Calculated properties

(Li, B) co-doped layered hexagonal ZnO with 8.33% Li and 8.33% B on the cation sites, layers held flat, stress-free, one quasi-random Zn40Li4B4O48 cell by r²SCAN+rVV10 => average QTAIM atomic charge of Zn 1.31 e, average QTAIM atomic charge of Li 0.89 e, average QTAIM atomic charge of B 2.39 e, average QTAIM atomic charge of O -1.36 e
rs-Zn0.67Mg0.33O doped with 4.17 cat.% Li and compensated by V_O on 2.08% of the O sites, stress-free, one quasi-random Zn30Mg16Li2O47 cell by r²SCAN+rVV10 => average QTAIM atomic charge of Zn 1.31 e, average QTAIM atomic charge of Mg 1.75 e, average QTAIM atomic charge of Li 0.90 e, average QTAIM atomic charge of O -1.47 e